Calculated properties

r²SCAN-D4//PBE0-D3(BJ) gives the gas-phase reaction Ni(dmamp)2 → Ni(dmamp) + dmamp (dmamp: 1-dimethylamino-2-methyl-2-propoxo) (remark: not checked against measurements; a ground state's spin is unsure; the program warned about an electronic state) a bond dissociation enthalpy at 298 K of 433.5 kJ mol⁻¹.
RPBE//rev-vdW-DF2 predicts that the reaction Mo(N(CH3)2)* + H* → Mo* + HN(CH3)2* on Mo(110) (remark: the saddle is only one stage's, and another may be higher; DFT didn't follow the whole path) has an E_act vs. separately adsorbed reactants of 1.19 eV.
r²SCAN+rVV10//rev-vdW-DF2 predicts that NO adsorbed on the (110) facet of Mo5Si3 with Si as the terminating layer (remark: the same calculation in rev-vdW-DF2 missed its lab check) has a chemisorption or physisorption energy (negative if bound) of -2.88 eV and a formation energy referenced to gas-phase NH3, H2O and H2 of 1.58 eV.
HSE06 gives tetragonal (P42/nmc) ZrO2 with Sc on 3.12% of the cation sites and V on 3.12% of the cation sites (stress-free, one quasi-random Zr30ScVO64 cell) (remark: the same calculation in r2SCAN+rVV10 missed its lab check) a mean static relative permittivity at constant strain of 45.6, a lowest principal static κ at fixed strain of 20.3, an intermediate principal static κ at fixed strain of 56.8 and a highest principal static relative permittivity at constant strain of 59.7.
transition-state theory with Eckart tunneling on PBE0-D3(BJ)//ωB97X-D3(BJ) gives the gas-phase reaction between HfF4 and atomic H yielding HfF3 and HF by abstraction (remark: not checked against measurements; strong spin-orbit coupling is left out) a log10 of the high-pressure-limit rate constant (cm³ molecule⁻¹ s⁻¹) at 100 °C of -22.5, a log10 of the high-pressure-limit rate constant (cm³ molecule⁻¹ s⁻¹) at 200 °C of -19.9, a log10 of the high-pressure-limit rate constant (cm³ molecule⁻¹ s⁻¹) at 300 °C of -18.1 and a log10 of the high-pressure-limit rate constant (cm³ molecule⁻¹ s⁻¹) at 400 °C of -16.9.
HSE06 on r²SCAN geometries gives monoclinic HfO2 (space group P21/c, no. 14) (baddeleyite structure, axes a < b < c, β = 100°, in shear on (101) along [010], other stresses relaxed) (remark: the same calculation in r2SCAN missed its lab check) an estimated ideal shear strength (ISS) at the peak strain from r2SCAN of 12.1 GPa.
RPBE//r²SCAN+rVV10 predicts that the reaction HfCpCl3 → HfCl3* + C5H5* (HfCpCl3 = trichloro(cyclopentadienyl)hafnium) on clean (111) surface of copper (0.88 nm² cell) (remark: r2SCAN+rVV10 missed its lab check on barriers) has a transition-state energy relative to the adsorbed state of 1.25 eV and a saddle-point energy relative to the isolated reactants of 2.42 eV.
optB88-vdW//r²SCAN+rVV10 gives the reaction HfCp(OMe)3 → Hf(C5H5)(OMe)2* + OMe* (HfCp(OMe)3 = (cyclopentadienyl)trimethoxohafnium) at a full inhibitor layer of (dimethylamino)trimethylsilane (bound by SiMe3(NMe2) → SiC5H14N* + ½ H2; 1.9 per nm²) on bare Ru(0001) (1.57 nm² cell) (remark: not checked against measurements; the inhibitors move aside, over an unknown barrier) a ΔE_r for forming the adsorbed products from the non-interacting reactants of -0.30 eV.
PBEsol on rescaled r²SCAN geometries gives an isolated 1.13 nm thick (112) slab of tetragonal NbAs (space group I41md, no. 109) (10 atomic layers, unlike faces with the top one Nb-terminated, 300 K, current along [11-1]) (remark: not checked against measurements; functionals differ widely on its moments) a width-normalized ballistic conductance of 2.82 G₀/nm, a conductance per unit cross-section in the ballistic limit of 0.195 ×10¹⁵ S/m², a ballistic G/A as a fraction of the bulk value of 5.98, a conductivity normalised by its bulk value at the same constant τ of 2.95 and a majority-spin fraction of the ballistic conductance of 44 %.
transition-state theory on r²SCAN+rVV10 predicts that the reaction SiCl2(g) + H* → SiHCl2* (insertion in a surface bond) at a surface Si atom on hydrogen-covered silicon (110) surface (1.25 nm² cell) (remark: not checked against measurements) has a log10 of the gas-surface reaction rate in s⁻¹ per free site at a reactant gas pressure of 1 Torr and 400 °C of 0.4, a log10 of the gas-surface reaction rate in s⁻¹ per free site at a reactant gas pressure of 1 Torr and 600 °C of 0.7, a log10 of the gas-surface reaction rate in s⁻¹ per free site at a reactant gas pressure of 1 Torr and 800 °C of 0.9, a log10 of the gas-surface reaction rate in s⁻¹ per free site at a reactant gas pressure of 1 Torr and 1000 °C of 1.1, a base-10 logarithm of the rate constant (s⁻¹) at 400 °C, with the adsorbed state as the initial state of 8.0 and a base-10 logarithm of the rate constant (s⁻¹) at 600 °C, with the adsorbed state as the initial state of 9.0.
a collision-limit estimate on r²SCAN-D4//PBE0-D3(BJ) predicts that the gas-phase reaction BCl2(SH) → BCl2 + SH (remark: not checked against measurements) has a log10 of an upper bound on the high-pressure rate constant in s⁻¹ at 200 °C of -28.4, a log10 of an upper bound on the high-pressure rate constant in s⁻¹ at 300 °C of -20.3 and a log10 of an upper bound on the high-pressure rate constant in s⁻¹ at 400 °C of -14.7.
HSE06 on r²SCAN+rVV10 geometries gives zinc blende AlN with Nd on 33.3% of the cation sites (stress-free, one quasi-random Al32Nd16N48 cell) (remark: not checked against measurements; 4f levels left out) a ΔE_VBM with respect to the wurtzite phase (aligned at anion sites) of -0.10 eV and a CBO with respect to the wurtzite phase (anion-aligned, positive if higher than in wurtzite) of 0.03 eV.
r²SCAN + SOC + Boltzmann transport with a constant mean free path gives C15 LaOs2 (space group Fd-3m) (r2SCAN structure) (remark: the same calculation in r2SCAN missed its lab check) an ordinary low-field Hall coefficient R_H at 295 K (negative for electrons) of 1.32 ×10⁻¹⁰ m³/C.
BEEF-vdW on rescaled rev-vdW-DF2 geometries predicts that Ru in place of one Ir atom 0.7 Å below the stepped Ir(211) surface (remark: the same calculation in rev-vdW-DF2 missed its lab check on pure metals) has a Ru-for-Ir substitution energy vs. solid ruthenium and iridium of 0.05 eV and a segregation energy relative to the equivalent site 4.6 Å below the surface (negative if this site is favored) of 0.21 eV.
rev-vdW-DF2 gives the reaction Ti(CH2)* → Ti* + CH2* on Al-terminated γ-TiAl(110) (remark: this method missed its lab check; the saddle has no imaginary mode on a rigid slab; the barrier may be too low, as DFT didn't follow the whole path) an activation energy from the adsorbed reactant of 0.97 eV.
PBEsol on HSE06 geometries gives interstitial H (charge +1; at the interface; nearest its centre are H at 0.0 Å, O at 1.0 Å and O at 2.2 Å) in a stack of a-ZrO2/a-Al2O3 stack (remark: atoms' shifts narrowly missed their lab check; one small model of the interface) a defect-induced O 1s core-level binding-energy shift without final-state effects, for an individual atom 1.0 Å from the defect centre of 1.61 eV, a defect-induced O 1s core-level binding-energy shift without final-state effects, for an individual atom 2.2 Å from the defect centre of 0.25 eV, a defect-induced O 1s core-level binding-energy shift without final-state effects, for an individual atom 2.5 Å from the defect centre of 0.37 eV, a defect-induced Al 2p core-level binding-energy shift without final-state effects, for an individual atom 2.6 Å from the defect centre of 0.21 eV, a defect-induced Zr 3d core-level binding-energy shift without final-state effects, for an individual atom 2.7 Å from the defect centre of 0.27 eV and a mean initial-state O 1s core-level shift (CLS) in binding energy due to the defect for 2 atoms at 2.7 Å from its centre (lower in value of 2 inequivalent sets there) of 0.27 eV.
transition-state theory on optB88-vdW//r²SCAN+rVV10 gives the reaction O-[C3H9Si]* + HfCl4 → O-HfCl3* + [C3H9Si]Cl at a full inhibitor layer of (dimethylamino)trimethylsilane (bound by SiMe3(NMe2) + H* → SiC3H9* + C2H7N; 3.4 per nm²) on amorphous TiO2 with 4.1 OH/nm² (1.46 nm² cell, gas at 10 Pa) (remark: not checked against measurements; includes a rearrangement of the surface; one patch of a glass that a learned potential made; with estimated vibrations) a log10[k_des(product) (s⁻¹)] at 250 °C of 12.7.
ωB97M-V/SMD//B3LYP-D4 with no outer waters gives [Sn(OH)6]2− in water (octahedral, singlet) a lowest Sn–OH WBI of 0.49 and a largest Wiberg index between tin and any coordinated OH⁻ of 0.50.
r²SCAN predicts that a Zn atom (bonded to 4 O; 2.41 Å from the defect) at interstitial H (charge -1; as a hydroxyl; nearest metals Zn at 2.4 Å, Ga at 2.5 Å, In at 2.5 Å, In at 3.0 Å and Ga at 3.2 Å) in amorphous In-Ga-Zn oxide (In:Ga:Zn = 2:2:1) (remark: not checked against measurements; a learned potential made the glass; it may ionize in a larger cell; metals trap two of the electrons, and in HSE06 such forms are almost never as stable as charge +1; without the cell's charged background, about 0.2 eV higher per unit of positive charge; with the core hole its sign may differ) has an initial-state Zn 1s core-level binding energy shift relative to the Zn average in the defect-free film of -0.43 eV and an initial-state Zn 1s core-level binding energy shift relative to the same atom in the defect-free structure of 0.03 eV.
a mean-field microkinetic model on r²SCAN+rVV10//rev-vdW-DF2 (worse than guessing on published processes) predicts that thermal ALD of NiSi2 on Si-terminated NiSi2(111) using NiCp2 followed by SiH3CH3 (doses: 10 Pa for 2 s then 100 Pa for 10 s, with 5 s purges) (remark: this model missed its lab check; growth from the precursor alone may be false; the model has no sink for the precursor's carbon, so any that stays limits growth; saturation is unsure, as dense layers rebuild the surface; self-limited growth, with solid C favoured) has a net number of Ni atoms deposited per unit area per cycle at 400 °C of 1.9 atoms/nm² and a net number of Si atoms deposited per unit area per cycle at 400 °C of 3.9 atoms/nm².
B2GP-PLYP-D3(BJ)//ωB97X-D3(BJ) predicts that the gas-phase dissociative electron attachment e⁻ + SeH(iPr) → Se(iPr)⁻ + H (remark: not checked against measurements) has a 0 K thermochemical limit for the reaction of 1.32 eV.
PBEsol + Boltzmann transport gives orthorhombic Ni5Ga3 (space group Cmmm, no. 65) (with the a axis shorter than b) (remark: the same calculation in r2SCAN missed its lab check) an a-axis phonon-limited resistivity at 673 K of 28.5 μΩ-cm, a ρ_ph along the b axis at 673 K of 39.2 μΩ-cm, a c-axis phonon-limited resistivity at 673 K of 31.4 μΩ-cm and a ρ_ph,avg at 673 K (average over directions) of 32.5 μΩ-cm.
r²SCAN+rVV10 predicts that the reaction MoO2Cl2 → MoOCl2* + O* (dissociative adsorption) on bare Co(0001) (0.84 nm² cell) has a ΔE_ZPE of adsorption, prior to reaction of -0.01 eV.
r²SCAN predicts that an O atom (bonded to 2 Ga and 1 Zn; 2.52 Å from the defect) at an O vacancy holding one H (charge -1; as H on metal; the missing O was bonded to 2 In and 1 Zn; nearest metals In at 1.6 Å, In at 1.8 Å, Zn at 2.2 Å, Zn at 2.6 Å and In at 3.4 Å) in amorphous InGaZnO4 of low density (5.24 g/cm³) (remark: not checked against measurements; a learned potential made the glass; metals trap two of the electrons, and in HSE06 such forms are almost never as stable as charge +1; without the cell's charged background, about 0.2 eV higher per unit of positive charge; with the core hole its sign may differ) has an initial-state O 1s core-level binding energy shift relative to the O average in the defect-free film of -0.01 eV and an initial-state O 1s core-level binding energy shift relative to the same atom in the defect-free structure of -0.03 eV.
optB86b-vdW on r²SCAN geometries gives solute Au atoms in orthorhombic TiSi2 (space group Fddd, no. 70) (rich limits set by the pure elements or spontaneous vacancies, ignoring other compounds) (remark: the same calculation in r2SCAN missed its lab check) an equilibrium activation energy Q for diffusion via Si vacancies in the Ti-rich limit, measured from its lowest-energy site of 2.06 eV and an equilibrium E_a for Si-vacancy-assisted diffusion from the ground-state site, Si-rich of 3.22 eV.
harmonic transition-state theory on r²SCAN+rVV10//rev-vdW-DF2 gives splitting of chemisorbed C2H5 into adsorbed C2H4 and a hydrogen adatom on Si-terminated TaSi2(10-12) (remark: the same calculation in rev-vdW-DF2 missed its lab check on barriers) a log10 k_fwd (s⁻¹) at 200 °C of 1.4, a log10 k_fwd (s⁻¹) at 300 °C of 3.3, a log10 k_fwd (s⁻¹) at 400 °C of 4.7 and a log10(k_rev/s⁻¹) at 300 °C, per site at unit coverages of 5.3.
ωB97M-V//ωB97X-D3(BJ) gives the gas-phase dissociative electron attachment e⁻ + SnH2(iPr) → SnH2⁻ + iPr (remark: not checked against measurements) a 0 K thermochemical limit for the reaction of 0.25 eV.
r²SCAN+rVV10 gives antipolar orthorhombic (Pbca) ZrO2 with Al on 12.5% of the cation sites, Si on 6.25% of the cation sites and compensating vacancies on 3.12% of the O sites (stress-free, one quasi-random Zr26Al4Si2O62 cell) (remark: not checked against measurements) a shortest axis of the pseudocubic unit cell of 4.995 Å, an intermediate edge length of the pseudocubic cell of 5.049 Å and a long-axis lattice parameter of the pseudocubic cell of 5.145 Å.
transition-state theory on r²SCAN+rVV10 (no better than guessing on published processes) gives the initial uptake of bis(ethylcyclopentadienyl)ruthenium after the inhibitor 1,3-dimethylimidazol-2-ylidene (100 Pa; a layer with a one-molecule gap in each cell wherever it stays) on uncovered Cu(111) compared with a SiOCH surrogate, methylated amorphous SiO2 carrying 2.8 Si-bound CH3 and 1.4 OH per nm² (precursor at 10 Pa) (remark: this method missed its lab check on sticking probabilities; first steps on ideal surfaces, not a film's selectivity; one patch of a glass that a learned potential made; the slab may have a lower form; this approach missed its lab check on selectivity; uptake on Cu(111) is rough; uptake on SiOCH may be too high) a lg of the substrate-to-substrate uptake rate ratio, Cu(111) divided by SiOCH, T = 250 °C of 7.4 and a lg of the substrate-to-substrate uptake rate ratio, Cu(111) divided by SiOCH, T = 350 °C of 5.5.
CCSD(T)//ωB97X-D3(BJ) gives gaseous SiF2I (name: difluoroiodosilyl radical) an adiabatic IP of 8.07 eV.
rev-vdW-DF2 predicts that the band of the rock of CH2 bonded to C and N (mixed with the rock of CH3 bonded to C; rock of CH3 bonded to N; the higher in wavenumber of 2 such; 2 modes per cell) at the reacting site after the step O-H* + Hf(NEtMe)4 → O-Hf(NEtMe)3* + HNEtMe on Ge(100)-(2×1), with one OH and one H on each dimer, and every OH on the same side of the row (1.3 nm² cell) (remark: the product may have lower forms) has an intensity-weighted band center in the harmonic approximation of 1128 cm-1.
r²SCAN-D4/SMD//B3LYP-D4 gives aqueous-phase rupture of the Zr–N linkage in ZrF3-NHZr(OH)3, a molecular model of surface-oxidised zirconium nitride, by H2O2 whose O–O bond stays unbroken (3 further explicit waters, etchant at 1 mol/L, a path on which the metal first binds the new group) (remark: this method missed its lab check; in ωB97M-V/SMD it lies below a neighboring minimum, so is no barrier from that side; includes the metal's uptake of water; the metal may hold too few waters; forms with a further bridge, which can be much lower, were left out) a Gibbs energy ΔG of transition state 2 (transfer of hydrogen) relative to the infinitely separated reactants at 25 °C of -159.3 kJ mol⁻¹.